* SnSSe/ZrSe₂ heterobilayer (top/bottom) in AbC/AcB stacking, upper layer Se-Sn-S bottom to top, stacking notation starts at the bottom, capitals mark anions, common in-plane lattice imposed on the layers: rev-vdW-DF2 (remark: not checked against measurements; sensitive to the choice of valence shells) vertical distance between the nearest atomic planes of adjacent layers 2.993 angstrom